Calculated properties

MoC (P-6m2, No. 187), point defect Y(Mo) by DFT (r2SCAN) -> Bader charge of Y 1.62 e, magnetic moment of Y 0 μB, relaxation volume 8.8 Å³, shortest Y-C distance 2.34 Å, shortest Y-Mo distance 2.85 Å
polar orthorhombic HfO2 (Pca21, No. 29), Mg(Hf)-H(i), C1 geometry, q = -1 by DFT (r2SCAN) -> bond length H-O (at the defect) 0.970 Å, distance H···O (to the nearest acceptor that the defect's H faces) 2.075 Å, net spin moment 0 μB
4H-SiC (P63mc), Mo on Si's site, 4H polytype, quasi-cubic (k) Si site, neutral, 2 unpaired electrons by HSE06 (partly with r2SCAN force constants) + T-matrix (remark: not checked against measurements; leaves out scattering by the defect's spin or reorientation; from a small supercell, whose images affect the defect strongly) -> lowest resonant phonon-scattering frequency (sharp or broad, from the scattering phase shifts) 3.6 THz
the reaction Hf(HN(CH3)2)(N(CH3)2)(NH2)* → Hf(N(CH3)2)(NH2)* + HN(CH3)2* on Hf/N-terminated HfN(100) by rev-vdW-DF2 (remark: this method missed its lab check; the barrier may be too low, as DFT didn't follow the whole path) -> activation barrier from the adsorbed reactant 0.62 eV
substitutional B on the C site with added H near the SiO2/4H-SiC{0001} interface, interface 1 (SiO2 on the silicon face, (0001), of 4H-SiC), 6.4 Å into the 4H-SiC by hybrid DFT (HSE06) (remark: one site in one model; not checked against measurements) -> binding energy (positive if bound) relative to a free H atom (charge 0 before and after) 2.67 eV, binding energy (positive if bound) relative to a free H atom (charge -1 before and after) -0.19 eV, binding energy (positive if bound) relative to a free H atom (Fermi level at the VBM of 4H-SiC) 2.65 eV, binding energy (positive if bound) relative to a free H atom (Fermi level at mid-gap of 4H-SiC) 1.73 eV
Si (Fd-3m, No. 227), magnesium replacing silicon at the Shockley partial of 90° character, Burgers vector 1/6⟨112⟩, line along ⟨110⟩, glide plane (111), core structure: glide set, with the single-period reconstruction, one defect per 15.4 Å of line by dielectric-dependent r2SCAN hybrid on r2SCAN geometries (remark: the same calculation in r2SCAN missed its lab check) -> binding energy to the dislocation (positive if they attract, Fermi level at mid-gap, charge 0 at the core and -1 in the bulk) 1.47 eV
MgO (Fm-3m), Al on Mg's site next to B on Mg's site, in its lowest form at each charge by hybrid DFT (HSE06) (remark: not checked against measurements) -> lowest principal value of the elastic dipole (positive if it expands the crystal) (charge +2, Fermi level at the valence band top) -3.7 eV, middle principal value of the elastic dipole (positive if it expands the crystal) (charge +2, Fermi level at the valence band top) -1.1 eV, highest principal value of the elastic dipole (positive if it expands the crystal) (charge +2, Fermi level at the valence band top) 4.7 eV
hydroxylated hexagonal (wurtzite) ZnO(10-10) with terminal OH at 3.0, bridging OH at 3.0 and H2O at 3.0 per nm², N atom (in C4H13N2Si; bonded to 2 C and Si; accepting an H bond from O) of the adsorbed product of the step O-H* + SiH(NMe2)3 → O-SiH(NMe2)2* + HNMe2, 0.75 nm⁻² coverage by HSE06 ΔSCF on r2SCAN+rVV10 geometries (remark: not checked against measurements; the product may have lower forms) -> core-level N 1s binding-energy shift (relative to N bonded to 2 C and Si in gaseous SiH(NMe2)3) -0.09 eV
amorphous SiO2 with one OH group to six Si (modelled as Si36O75H6), reaction Si-OH + CH3OH → Si-OCH3 + H2O of one molecule with one Si-OH bond, at one 1.61 Å bond picked for a low transition state, with the attacked Si bonded to 4 O, and the leaving O to 1 H and 1 Si at an angle of 120° to the bond, at the transition state by r2SCAN+rVV10 (remark: the glass is a bond-switching model) -> Bader charge of the attacked Si 3.26 e, Bader charge of the leaving O -1.35 e, Bader charge of the molecule's O -1.35 e, Bader charge of the transferred H 0.65 e
reaction Ru(hfac)2(CO)2* → Ru(CF3C(O)CC(CF3)O)(hfac)(CO)2* + H* on Ru(0001) precovered with 12.6 Si per nm², 1.59 nm² cell, hfac: hexafluoroacetylacetonate by optB88-vdW//rev-vdW-DF2 (remark: the same calculation in rev-vdW-DF2 missed its lab check on clean surfaces' barriers; the layer has a lower arrangement that the search missed; the layer rearranges into a lower form than its reference; the search may have missed a lower arrangement of the layer; the clean surface was searched harder than the layer) -> energy of the transition state less that on the clean surface, both relative to the gas 1.52 eV
reaction AlH(N(CH3)3)* → AlH* + N(CH3)3* on Al-terminated D023-ZrAl3(110) by harmonic transition-state theory on r2SCAN+rVV10//rev-vdW-DF2 (remark: the same calculation in rev-vdW-DF2 missed its lab check on barriers) -> log10 of the forward rate constant in s⁻¹ (200 °C) 5.4, log10 of the forward rate constant in s⁻¹ (300 °C) 6.9, log10 of the forward rate constant in s⁻¹ (400 °C) 7.9, log10 of the backward rate constant in s⁻¹ (300 °C, per site at unit coverages) 5.3
the aqueous cleavage of the Si-Si bond of SiH2(SiH3)-SiH3 (a cluster model of silicon) by HF2⁻, 6 further explicit waters, etchant at 1 mol/L, an alternative to the lowest path found, direct path with no adduct by LC-ωPBE-D3(BJ)/SMD//B3LYP-D4 (remark: this method missed its lab check; rough, as a constrained structure stands in for a saddle) -> Gibbs energy barrier at 25 °C (largest rise from the reactants or any minimum reached first) 128.3 kJ/mol
amorphous In-Ga-Zn oxide (In:Ga:Zn = 2:1:3), O atom (bonded to 4 Zn; 3.65 Å from the defect) at an O vacancy (charge +2; the missing O was bonded to 2 Ga and 2 Zn; nearest metals Ga at 2.1 Å, Zn at 2.2 Å, Zn at 2.4 Å, Ga at 2.4 Å and Zn at 3.2 Å) by DFT (r2SCAN) (remark: such values missed their lab check; a learned potential made the glass) -> quadrupole coupling C_Q of ¹⁷O 3.79 MHz, field-gradient asymmetry η 0.36
adsorbed CHNH on Al-terminated NiAl(100) by rev-vdW-DF2 -> shortest bond from adsorbate C to surface Al 2.04 Å, shortest bond from adsorbate N to surface Al 1.99 Å, C-H bond length within the adsorbate 1.10 Å, C-N bond length within the adsorbate 1.53 Å, N-H bond length within the adsorbate 1.03 Å
AlN, Ge(Al)-Zr(Al), charge +1, spin 1/2, about Cs symmetry, nucleus: N with 1 Ge at 1.85 Å, 2 Al at 1.91 Å and 1 Zr at 2.24 Å, 2.24 Å from the atom with the most spin by PBEsol on HSE06 geometries (remark: this charge is never the stable one; rough, as it's sensitive to the k-mesh) -> isotropic ¹⁴N hyperfine coupling a 5.37 MHz, axial ¹⁴N hyperfine coupling b (A∥ = a + 2b) 0.50 MHz
monoclinic ZrO2 (P21/c, No. 14), La(Zr)-Si(Zr), charge -1, atom: O with 1 Si at 1.67 Å, 1 Zr at 2.15 Å and 1 La at 2.39 Å, 1.7 Å from the defect by r2SCAN ΔSCF (remark: such values missed their lab check) -> core-level O 1s binding-energy shift (relative to the same site in the perfect crystal) 0.54 eV, core-level O 1s binding-energy shift (relative to the mean over O's sites in the perfect crystal) 0.32 eV, initial-state part of the O 1s shift (relative to the same site in the perfect crystal) 0.13 eV, final-state (screening) part of the O 1s shift (relative to the same site in the perfect crystal) 0.41 eV